According to r²SCAN+U, monoclinic RbNiC2O6 in C2/c, no. 15 has a mean net atomic charge of Rb from Bader analysis of 0.89 e, a mean net atomic charge of Ni from Bader analysis of 1.51 e, a mean net atomic charge of C from Bader analysis of 2.40 e and a mean net atomic charge of O from Bader analysis of -1.20 e.
According to DFT (r2SCAN), the 121Sb Mössbauer spectrum of Ba2AmSbO6 in R-3 has a Sb isomer shift δ (vs. InSb) of 7.81 mm/s, a quadrupole coupling eQV_zz at the Sb site of 0.06 mm/s, a V_zz(Sb) of -0.14 ×10²¹ V/m² and an electric field gradient asymmetry η at the antimony nucleus of 0.00.
According to r²SCAN+rVV10, tetragonal Cd2SbBr in I-42d, no. 122 has a mean net atomic charge of Cd from Bader analysis of 0.53 e, a mean net atomic charge of Sb from Bader analysis of -0.46 e and a mean net atomic charge of Br from Bader analysis of -0.61 e.
At the DFT (r2SCAN) level, tetragonal TiZrSe in P4/nmm, no. 129 shows a C11 of 158 GPa, a C12 of 97.6 GPa, a C13 of 59.0 GPa, a C33 of 84.9 GPa, a C44 of 37.4 GPa and a C66 of 107 GPa.
According to DFT (r2SCAN), Ba5Mg4Zn4 in I4/m has an absorption cross section per unit volume of a small sphere in water from 400 to 700 nm of 23 μm²/μm³ and an absorption cross section per unit volume of a small sphere in water from 700 to 1350 nm of 5.6 μm²/μm³.
At the r²SCAN + spin-orbit coupling level, orthorhombic sodium tetrachloroberyllate in Pnma, no. 62 shows an energy separation of the spin-split valence bands of 0.00 meV, a VB spin-splitting coefficient α of 0.00 eV Å, a conduction-band spin splitting of 0.00 meV and a spin-splitting parameter α of the conduction band of 0.00 eV Å.
At the DFT (r2SCAN) level, rhombohedral ZnPd8Y3 in R3m, no. 160 shows an imaginary part of the interband dielectric function at 0.5 eV of 72, an imaginary part of the interband dielectric function at 0.75 eV of 57, an imaginary part of the interband dielectric function at 1 eV of 42, an imaginary part of the interband dielectric function at 1.25 eV of 28, an imaginary part of the interband dielectric function at 1.5 eV of 21 and an imaginary part of the interband dielectric function at 2 eV of 23.
At the DFT (r2SCAN) level, 121Sb Mössbauer spectroscopy of orthorhombic Sc3Sb2Se in Immm, no. 71 shows a Sb isomer shift δ (vs. InSb) of 1.48 mm/s, a quadrupole coupling eQV_zz at the Sb site of 0.15 mm/s, a V_zz(Sb) of -0.35 ×10²¹ V/m² and an electric field gradient asymmetry η at the antimony nucleus of 0.57.
At the DFT (r2SCAN) level, ZnIn4 in I4/m shows a formation energy per atom of 0.08 eV/atom.
At the DFT (r2SCAN) level, tetragonal IrSrN in P42/mmc, no. 131 shows a real relative permittivity (n² − k²) at 633 nm of -3.0 and an ε_2 at 633 nm of 4.2.
According to DFT (r2SCAN), 99Ru Mössbauer spectroscopy of tetragonal Ru2NiYB in P4/mmm, no. 123 has a ruthenium isomer shift referenced to metallic ruthenium of -0.27 mm/s, a quadrupole coupling eQV_zz at the Ru site of -0.76 mm/s, a V_zz(Ru) of -9.81 ×10²¹ V/m² and an electric field gradient asymmetry η at the ruthenium nucleus of 0.83.
According to r²SCAN+rVV10, monoclinic PaLaRb2Se4 in P2/m, no. 10 has a formation energy per atom of -1.80 eV/atom.
At the DFT (r2SCAN) level, orthorhombic NaW2O9As in P212121, no. 19 shows a modulus of the arsenic nuclear quadrupole coupling e²Qq/h of 40.8 MHz and a highest-frequency As NQR line of 22.3 MHz.
According to r²SCAN+rVV10, tetragonal Mg2KRb2Cl7 in I4/mmm, no. 139 has a formation energy per atom of -2.29 eV/atom.
At the r²SCAN+U level, orthorhombic iron(II) selenate in Pmn21, no. 31 shows a C44 of 46.5 GPa, a C55 of 29.0 GPa and a C66 of 31.1 GPa.
According to DFT (r2SCAN), orthorhombic PdGe4 in Ccce, no. 68 has a mean net atomic charge of Pd from Bader analysis of -0.60 e and a mean net atomic charge of Ge from Bader analysis of 0.15 e.
At the r²SCAN+rVV10 level, Cs2CePuSe4 in P2/m shows a m_e* (DOS) of 11 m0, an effective density of states in the conduction band at 300 K of 9.7e+20 cm⁻³, an energy separation to the next conduction band of the same spin of 0.02 eV, a hole density-of-states effective mass of 21 m0, a valence band effective density of states N_v at 300 K of 2.4e+21 cm⁻³ and a splitting between the top valence band and the next same-spin band of 0.02 eV.
At the DFT (r2SCAN) level, tetragonal CuNi4La2Sb3 in P-4m2, no. 115 shows an imaginary part of the interband dielectric function at 0.5 eV of 74, an imaginary part of the interband dielectric function at 0.75 eV of 33, an imaginary part of the interband dielectric function at 1 eV of 25, an imaginary part of the interband dielectric function at 1.25 eV of 20, an imaginary part of the interband dielectric function at 1.5 eV of 17 and an imaginary part of the interband dielectric function at 2 eV of 14.
According to r²SCAN+rVV10, AgAlTeSe in I212121 has a theoretical direct band gap with SOC of 1.45 eV.
At the DFT (r2SCAN) level, cubic IrNiHfMg in F-43m, no. 216 shows a hafnium 5d density of states at the Fermi energy per eV per hafnium atom of 0.51, a nickel 3d density of states at the Fermi energy per eV per nickel atom of 0.65 and an iridium 5d density of states at the Fermi energy per eV per iridium atom of 0.34.
At the r²SCAN shifted to the HSE06 gap level, trigonal NpTlNaF6 in P-31c, no. 163 shows an ordinary refractive index at 589 nm of 1.52 and an index of refraction along c at a wavelength of 589 nm of 1.51.
According to hybrid DFT (HSE06), Ca3PI3 in I4132 has a theoretical energy gap of 2.90 eV.
According to DFT (r2SCAN), VW in P21/m has a reflectivity at 450 nm of 55 %, a reflectivity at 550 nm of 55 %, a reflectivity at 633 nm of 57 % and a reflectivity at 650 nm of 57 %.
At the DFT (r2SCAN) level, monoclinic CuPtZr2 in P21/m, no. 11 shows a 4d orbital population per Zr atom (occupied states) of 3.1, a barycentre of the filled part of the Zr 4d band referenced to the Fermi energy of -2.43 eV, a 5d orbital population per Pt atom (occupied states) of 8.8, a barycentre of the filled part of the Pt 5d band referenced to the Fermi energy of -4.39 eV, a 3d orbital population per Cu atom (occupied states) of 9.6 and a barycentre of the filled part of the Cu 3d band referenced to the Fermi energy of -3.57 eV.
According to r²SCAN+rVV10, monoclinic CuSbF5 in C2/c, no. 15 has a magnitude of the Cu spin magnetic moment with spin-orbit coupling of 0.74 μB.
At the DFT (r2SCAN) level, cubic SnCuNiSc in F-43m, no. 216 (remark: metallic, and in good metals electrons carry most of the heat) shows an electronic heat conductivity λ_e at 300 K by the Wiedemann–Franz–Lorenz law of 28 W/(m·K), a Pugh ratio (K/G) of 2.54, a longitudinal wave speed c_L of 5.03 km s⁻¹, a transverse speed of sound of 2.55 km s⁻¹, a mean acoustic wave velocity of 2.86 km s⁻¹, a Debye temperature of 342 K and a κ_min of 0.91 W/(m·K).
According to DFT (r2SCAN), CrNi14Si in P4/mmm has an average Bader volume of Cr of 9.5 Å³, an average Bader volume of Ni of 10.7 Å³ and an average Bader volume of Si of 11.1 Å³.
According to DFT (r2SCAN), rhombohedral Sn4P3O12 in R3c, no. 161 has a mean net atomic charge of Sn from Bader analysis of 1.57 e, a mean net atomic charge of P from Bader analysis of 3.88 e and a mean net atomic charge of O from Bader analysis of -1.49 e.
According to DFT (r2SCAN), monoclinic HgK2F5 in C2/c, no. 15 has a m_e* (DOS) of 15 m0, an effective density of states in the conduction band at 300 K of 1.4e+21 cm⁻³, an energy separation to the next conduction band of the same spin of 0.00 eV, an effective mass of holes of 2.6 m0, a hole density-of-states effective mass of 8.4 m0 and a valence band effective density of states N_v at 300 K of 6.1e+20 cm⁻³.
According to DFT (r2SCAN), tetragonal Al2ZnAuCa in I4mm, no. 107 (remark: metallic, and in good metals electrons carry most of the heat) has a Pugh ratio (K/G) of 2.15, a longitudinal wave speed c_L of 4.56 km s⁻¹, a transverse speed of sound of 2.45 km s⁻¹, a mean acoustic wave velocity of 2.73 km s⁻¹, a Debye temperature of 302 K and a κ_min of 0.72 W/(m·K).
According to r²SCAN+rVV10, C8H12N6NiO2S2 in P21/c has a hole mass along an axis tilted 2° from [10−1] of 2.0 m0, a m_h* along b of 4.2 m0 and an effective mass of holes at 23° to the bc-plane normal of 8.0 m0.
At the DFT (r2SCAN) level, tetragonal Pd9TiSc2 in P4/mmm, no. 123 shows an imaginary part of the interband dielectric function at 0.5 eV of 20, an imaginary part of the interband dielectric function at 0.75 eV of 6.9, an imaginary part of the interband dielectric function at 1 eV of 5.6, an imaginary part of the interband dielectric function at 1.25 eV of 15, an imaginary part of the interband dielectric function at 1.5 eV of 34 and an imaginary part of the interband dielectric function at 2 eV of 32.